Calculated properties

HSE06 on r2SCAN geometries gives an In atom (with a share of the trapped electrons; neighbours O at 2.09, 2.11, 2.23 and 2.39 Å; nearest metal In at 2.87 Å; 3.2 Å from the defect) at interstitial H (charge -1; as a hydroxyl; nearest metals Ga at 2.3 Å, Zn at 2.6 Å, In at 2.8 Å, In at 2.8 Å and Zn at 2.9 Å) in a-InGaZnO4 (low density, 5.53 g/cc) (remark: such values missed their lab check, which had only other elements; a learned potential made the glass; it may ionize in a larger cell; metals trap two of the electrons, and in HSE06 such forms are almost never as stable as charge +1; includes a lasting rearrangement of the glass) a ¹¹⁵In NQCC (C_Q) of 351 MHz and a η (EFG) of 0.78.